{"formula": "C2P4O4S4F4", "sg": "P2/c", "xc": "HSE06 hybrid DFT", "computed band gap [eV]": 4.96}
{"formula": "CeNpS3", "sg": "Pnma", "xc": "r2SCAN meta-GGA", "computed band gap [eV]": 0.26}